Crystal  Symmetry  System  Theory  Remark  Result
ZrTiO4  I41md  -  DFT (PBEsol)  -  hole mass (harmonic mean over directions) 2.126 m_e; highest zone-centre vibration of the computed cell 786.8 cm⁻¹
In2GaAlO6  Cm  -  DFT (PBE)  doubtful  hole mass (harmonic mean over directions) 0.715 m_e
Ga2Al4As3Sb3  Pm  -  PW91  -  hole mass (harmonic mean over directions) 0.136 m_e
Mo3Se2STe3  -  sheet  DFT-LDA  -  hole mass (harmonic mean over directions) 0.999 m_e
MgCdSn2O6  R3  -  DFT-LDA  -  hole mass (harmonic mean over directions) 2.044 m_e; energy of mixing from CdSnO3 and MgSnO3 in the R-3 structure 5.983 meV/atom
MgCdHgTe3  Imm2  -  DFT-LDA  -  hole mass (harmonic mean over directions) 0.144 m_e
AuReO4  I41/a  -  DFT (PBEsol)  doubtful  hole mass (harmonic mean over directions) 1.515 m_e
HfZrN2Cl2  C2/m  -  PBE+D3(BJ)  -  hole mass (harmonic mean over directions) 0.949 m_e
Be2Zn4S3Se3  Cm  -  DFT (PBE)  doubtful  hole mass (harmonic mean over directions) 0.400 m_e
ScGa2AlO6  R3  -  r²SCAN+rVV10  -  hole mass (harmonic mean over directions) 2.117 m_e
Na5InSe2S2  P21  -  DFT (PBE)  -  hole mass (harmonic mean over directions) 0.590 m_e
BaNaCuO2  C2/c  -  AM05  doubtful  hole mass (harmonic mean over directions) 1.885 m_e
Al3InGa2As6  P1  -  DFT (PBE)  -  hole mass (harmonic mean over directions) 0.158 m_e; energy of mixing from In2GaAs3 and Al2GaAs3 in the Cm structure 4.570 meV/atom
PbSnI4  P2/m  -  GLLB-SC  -  hole mass (harmonic mean over directions) 0.738 m_e
InAl3As4  Amm2  -  DFT (PBEsol)  -  hole mass (harmonic mean over directions) 0.178 m_e
Al2AsSb  P3m1  -  DFT (PBEsol)  doubtful: the gap is so narrow that the bands may be inverted  hole mass (harmonic mean over directions) 0.188 m_e
Sb2SeS2  Pnma  -  PBE+D3(BJ)  -  hole mass (harmonic mean over directions) 1.475 m_e; energy of mixing from Sb2Se3 and Sb2S3 in the Pnma structure 2.005 meV/atom
SnGe2S2O4  P1  -  DFT (PBE)  -  hole mass (harmonic mean over directions) 2.686 m_e; energy of mixing from SnGe2O6 and SnGe2S6 in the C2 structure 13.12 meV/atom
LaY5Al2O12  Cm  -  r2SCAN meta-GGA  doubtful  hole mass (harmonic mean over directions) 1.978 m_e
1T-stannic sulfide  -  2D slab, 1 layer  LDA (VWN)  -  hole mass (harmonic mean over directions) 0.444 m_e
Cd3Mg3Zn2S5Se3  Cm  -  DFT (PBE)  -  hole mass (harmonic mean over directions) 0.538 m_e; energy of mixing from Cd3Zn5S5Se3 and Cd3Mg5S5Se3 in the Cm structure 7.313 meV/atom
2H-tungsten(IV) telluride  P63/mmc  2D slab, 4 layers  DFT-LDA  doubtful  hole mass (harmonic mean over directions) 0.399 m_e
SnSiO4  Pmn21  -  r2SCAN meta-GGA  -  hole mass (harmonic mean over directions) 1.546 m_e
LiNa2AgO2  C2/c  -  PBEsol+D3  -  hole mass (harmonic mean over directions) 2.011 m_e; shear modulus (Hill average) 15.34 GPa; Young's modulus (Hill average) 42.01 GPa; highest zone-centre vibration of the computed cell 548.3 cm⁻¹; Poisson's ratio (Hill average) 0.369; longitudinal speed of sound in a polycrystal 4.430 km/s